Calculated properties

Calculations on Y2IrAgC (P4/mmm, no. 123) with PET-OMat-S (machine-learned potential) yield a G_VRH of 55.74 GPa, a VRH-averaged elastic modulus E of 143.6 GPa, a C11 of 191.9 GPa, a C12 of 35.02 GPa, a C13 of 57.23 GPa and a C33 of 398.3 GPa. With SevenNet-l3i5 (machine-learned potential), we obtain for SrRuIrS6 (P312) a G_VRH of 22.89 GPa, a VRH-averaged elastic modulus E of 63.56 GPa, a C11 of 133.5 GPa, a C12 of 102.6 GPa, a C13 of 60.43 GPa and a C33 of 142.9 GPa. Calculations on ZrTiZn10 (C2/m) with PET-OMAD-S (machine-learned potential) yield a G_VRH of 49.11 GPa, a VRH-averaged elastic modulus E of 126.3 GPa, a highest zone-center phonon frequency of the computed cell of 279.9 cm⁻¹, a TiZn5–ZrZn5 mixing energy (Cmmm endmembers as reference) of 7.402 meV/atom, a νH of 0.286 and an aggregate compressional wave velocity VP of 4.699 km s⁻¹. With MACE-MPA-0 (machine-learned potential), we obtain for VCrC (P3m1, no. 156) a G_VRH of 112.3 GPa, a VRH-averaged elastic modulus E of 296.5 GPa, a C11 of 429.4 GPa, a C12 of 148.3 GPa, a C13 of 197.6 GPa and a C33 of 551.4 GPa. With MACE-MPA-0 (machine-learned potential), we obtain for Sr2HgO3 (R-3m, no. 166) a G_VRH of 23.05 GPa, a VRH-averaged elastic modulus E of 61.91 GPa, a C11 of 95.47 GPa, a C12 of 39.75 GPa, a C13 of 40.61 GPa and a C33 of 181.4 GPa. With MACE-MPA-0 (machine-learned potential), we obtain for BeAg2SnTe3Se (P1, no. 1) a G_VRH of 14.30 GPa, a VRH-averaged elastic modulus E of 38.46 GPa, a highest zone-center phonon frequency of the computed cell of 437.8 cm⁻¹, a BeAg2SnSe4–BeAg2SnTe4 mixing energy (I-4 endmembers as reference) of 6.760 meV/atom, a νH of 0.345 and an aggregate compressional wave velocity VP of 3.256 km s⁻¹. With PBEsol, we obtain for Ca4Cd4SiGe3 (I4mm) a G_VRH of 33.69 GPa, a VRH-averaged elastic modulus E of 83.81 GPa, a highest zone-center phonon frequency of the computed cell of 232.1 cm⁻¹, a CaCdGe–CaCdSi mixing energy (P4/nmm endmembers as reference) of 0.149 meV/atom, a νH of 0.244 and an aggregate compressional wave velocity VP of 4.383 km s⁻¹. Calculations on Cd2SnSiSb4 (I-42m, no. 121) with MACE-MPA-0 (machine-learned potential) yield a G_VRH of 10.85 GPa, a VRH-averaged elastic modulus E of 29.71 GPa, a C11 of 48.12 GPa, a C12 of 30.42 GPa, a C13 of 33.97 GPa and a C33 of 49.03 GPa. Calculations on BaSe3 (barium triselenide) (Cmcm, no. 63) with LDA yield a G_VRH of 8.96 GPa, a VRH-averaged elastic modulus E of 24.00 GPa, a νH of 0.339, an aggregate compressional wave velocity VP of 2.693 km s⁻¹, a speed of sound (shear waves, polycrystal) of 1.331 km s⁻¹ and a θD from elastic constants of 142.1 K. With SevenNet-l3i5 (machine-learned potential), we obtain for Pd6In3Mg2Ga (Cmmm) (remark: doubtful: it relaxed to a cell whose proportions differ from the given one's by over 8%) a G_VRH of 15.64 GPa, a VRH-averaged elastic modulus E of 44.95 GPa, a νH of 0.437, an aggregate compressional wave velocity VP of 3.949 km s⁻¹, a speed of sound (shear waves, polycrystal) of 1.318 km s⁻¹ and a θD from elastic constants of 173.9 K. Calculations on HfVI6 (P-31m, no. 162) with PET-OMat-S+D3(BJ) (machine-learned potential) (remark: not the ground state) yield a G_VRH of 7.81 GPa, a VRH-averaged elastic modulus E of 19.33 GPa, a C11 of 27.44 GPa, a C12 of 2.53 GPa, a C13 of 2.03 GPa and a C33 of 45.04 GPa. Calculations on LiInAs (P-3m1) with PBEsol yield a G_VRH of 27.68 GPa, a VRH-averaged elastic modulus E of 68.62 GPa, a C11 of 83.87 GPa, a C12 of 21.36 GPa, a C13 of 25.05 GPa and a C33 of 84.23 GPa.